First-principles data

Calculations on Zn₂PdCl₆ (space group C2/c, monoclinic) with r²SCAN+rVV10 yield a conduction-band effective mass of 5.60 m0. With r²SCAN, we obtain for RuAsSe (space group P2₁/c, monoclinic) a conduction-band effective mass of 1.60 m0. Calculations on Y₂Se₂S (space group C2/m, monoclinic) with r²SCAN+rVV10 yield a conduction-band effective mass of 0.74 m0. With r²SCAN, we obtain for RbNa₂AlF₆ (space group P2₁/c, monoclinic) a conduction-band effective mass of 0.56 m0. Calculations on K₃GaH₆ (space group Cmc2₁, orthorhombic) with r²SCAN yield a conduction-band effective mass of 0.98 m0. With r²SCAN+rVV10, we obtain for C₈H₉BrF₃NO (space group P1, triclinic) a conduction-band effective mass of 3.20 m0. Calculations on Ba3GeO (space group I4/mcm) with r²SCAN+rVV10 yield a conduction-band effective mass of 0.20 m0. Calculations on C₁₈H₁₂F₂O₆ (space group P2₁/c, monoclinic) with r²SCAN+rVV10 yield a conduction-band effective mass of 3.90 m0. Calculations on Cs₂Pd₃(P₂O₇)₂ (space group Cmc2₁, orthorhombic) with r²SCAN yield a conduction-band effective mass of 11.00 m0. Calculations on C₂₄H₂₄BN (space group I4̄2m, tetragonal) with r²SCAN+rVV10 yield a conduction-band effective mass of 3.20 m0. Calculations on RbAcS₂ (space group R3̄m, rhombohedral) with r²SCAN+rVV10 yield a conduction-band effective mass of 0.59 m0. With r²SCAN+rVV10, we obtain for Ba₄SeCl₆ (space group Imm2, orthorhombic) a conduction-band effective mass of 1.00 m0.